| crystal | symmetry | system | theory | remark | overall reaction energy per atom removed [eV] |
|---|---|---|---|---|---|
| α-AlF$_{3}$(01$\bar{1}$2) plus one AlF$_{3}$ unit | - | reaction Al* + 3 F* + 3 HCOOH(g) → Al(HCOO)3(g) + 3 HF(g) at the added Al atom (originally bonded to 5 F), 1.92 nm^2 surface supercell | HSE06-D3(BJ)//r2SCAN+rVV10 | r2SCAN+rVV10 missed its lab check on which materials etch | 3.04 |
| bulk crystalline In$_{2}$O$_{3}$ | Ia-3 | etch reaction 1/2 In2O3(s) + 3 HCl(g) + THF(g) → InCl3(THF)(g) + 1.5 H2O(g) | rev-vdW-DF2//r2SCAN+rVV10 | only r2SCAN+rVV10 has a lab check's verdict; the last uptake includes an O atom's return to its site | -1.36 |
| (0001) facet of LaF$_{3}$ | - | reaction La* + 3 F* + C2H6(g) → La vacancy + LaF2(C2H5)(g) + HF(g) at a top La atom (originally bonded to 9 F), 1.33 nm^2 surface supercell | HSE06-D3(BJ)//r2SCAN+rVV10 | r2SCAN+rVV10 missed its lab check on which materials etch | 8.55 |
| Co(0001) with an adatom | - | reaction Co* + CO(g) → Co(CO)(g) at the added Co atom (originally bonded to 3 Co), 1.31 nm² cell | RPBE//r2SCAN+rVV10 | not checked against measurements | 1.67 |